DFT results

We ran HSE06 on r2SCAN geometries on a Ga atom (neighbours O at 1.95, 1.98, 2.07, 2.12 and 2.13 Å; H at 1.71 Å; nearest metal Ga at 2.69 Å; 1.71 Å from the defect) at an O vacancy holding two H (charge 0; as two H on metals; the missing O was bonded to 3 Ga; nearest metals Ga at 1.7 Å, Ga at 1.9 Å, Ga at 2.1 Å, Zn at 2.9 Å and Ga at 3.0 Å) in amorphous Ga-Zn oxide (Ga:Zn = 5:1) (remark: such values missed their lab check; a learned potential made the glass) and found that its quadrupole coupling C_Q of ⁷¹Ga is 18.4 MHz and its field-gradient asymmetry η is 0.86.

We ran HSE on Si_Al in θ-alumina (on the Al site with 4 O neighbours at a mean 1.77 Å, net spin 0 μB at charge +1 and 1 μB at charge 0) (remark: one charge is never the lowest (negative U)) and found that its transition level above valence band (+1/0) is 6.26 eV and its transition level below conduction band (+1/0) is 0.32 eV.

When Ar_i in rhombohedral bismuth selenide is calculated with DD-RSH-CAM (remark: the guest may have taken a host atom's site), the distance from the Ar atom to its nearest neighbour, Bi (charge +2) is 3.34 Å.

When SiHCl3* → SiHCl2* + Cl* on Si-terminated C54-TiSi2(111) with 5.9 I/nm² preadsorbed (1.36 nm² cell) is calculated with RPBE//rev-vdW-DF2 (remark: the surface itself rearranges; an adsorbed state may be short-lived; the layer has a lower arrangement that the search missed; only an estimate, as no saddle converged), the reverse activation barrier from the separately adsorbed products is 1.35 eV.

We ran LC-ωPBE-D3(BJ)/SMD//B3LYP-D4 on the water-phase oxidation of Ge-H in the SiGe model cluster GeH(SiH3)2-H by H2O2 with the F⁻ anion (3 further explicit waters, etchant at 1 mol/L, its parts already together, one-step oxidation) (remark: this method missed its lab check; the change with temperature is unreliable; B3LYP-D4 and ωB97M-V disagree, so the saddle may be misplaced; ωB97M-V's barriers for Ge and SiGe are far above those from measured etch rates) and found that its log10 of the Eyring rate per bond in s⁻¹ (80 °C, 1 mol/L of preassociated etchant) is -16.1.

When an O vacancy holding one H in amorphous In-Al-Zn oxide (In:Al:Zn = 3:1:2) (charge +1, with H bonded to Zn at 1.73 Å, Zn at 1.74 Å, and 2.82 Å from the nearest O) is calculated with r²SCAN (remark: a learned potential made the glass; this method's wavenumbers just missed their lab check), the highest harmonic wavenumber of H is 1289 cm-1 and the Bader charge of H is -0.46 e.

When an O atom (neighbours Zn at 1.99 Å (which has 4 O), Zn at 2.02 Å (4 O), Zn at 2.05 Å (4 O), Zn at 2.20 Å (4 O)) in amorphous In-Zn oxide (In:Zn = 1:5) (defect-free, quenched sample 5) is calculated with HSE06 ΔSCF on r2SCAN geometries (remark: not checked against measurements; a learned potential made the glass), the core-level O 1s binding-energy shift (relative to its element's mean in the defect-free film) is -0.14 eV.

When layered hexagonal (held flat) AlN with Mg on 16.7% of the cation sites and Si on 16.7% of the cation sites (clamped to the wurtzite phase's (0001) plane at -2% biaxial strain, one quasi-random Al32Mg8Si8N48 cell) is calculated with HSE06 on r2SCAN+rVV10 geometries (remark: not checked against measurements), the energy relative to the wurtzite film is 574.4 meV per formula unit.

We ran RPBE//rev-vdW-DF2 on the deposition of W(s) from WF6(g) and 3/2 SiH4(g), releasing 3/2 SiF4(g) and 3 H2(g) (remark: this method missed its lab check, putting depositions too far uphill) and found that its electronic reaction energy is -4.46 eV, its reaction free energy with each gas at 1 bar (200 °C) is -5.54 eV, its reaction free energy with each gas at 1 bar (300 °C) is -5.74 eV and its reaction free energy with each gas at 1 bar (400 °C) is -5.96 eV.

When one Au atom adsorbed on the Co(0001) slab with an applied equibiaxial tensile strain of 3% is calculated with transition-state theory on r2SCAN+rVV10 with RPBE's prefactor (remark: not checked against measurements), the rate per path of hopping in the easiest direction (25 °C) is 1.2e+10 s⁻¹ and the rate per path of hopping in the easiest direction (100 °C) is 2.9e+10 s⁻¹.

When the band of the antisymmetric Ge-H stretch of GeH3 bonded to Si (2 modes per cell) at the reacting site after the step Ge2H6(g) → GeH3* + GeH3* (at the two atoms of one dimer (bare Si and bare Sn)) on Si(001)-(2×1) slab with the remaining surface sites passivated by hydrogen (2.4 nm² cell) is calculated with r2SCAN+rVV10 (remark: not checked against measurements; the product may have lower forms), the infrared intensity (per cell, field normal to the surface) is 17 km/mol.

When the Mg_Si-Li_i complex in α-quartz silica (in its lowest form at each charge) is calculated with HSEsol (remark: not checked against measurements), the relaxation volume (charge -1, Fermi level at the valence band top) is 25.0 Å³, the relaxation volume (charge -1, Fermi level at the conduction band bottom) is 8.3 Å³, the slope of the formation energy with tensile biaxial strain in the (001) plane (charge -1, Fermi level at the valence band top) is -119 meV/%, the slope of the formation energy with tensile strain under uniaxial stress along [100] (charge -1, Fermi level at the valence band top, minimum over orientations) is -78 meV/% and the slope of the formation energy with tensile strain under uniaxial stress along [100] (charge -1, Fermi level at the valence band top, maximum over orientations) is -4 meV/%.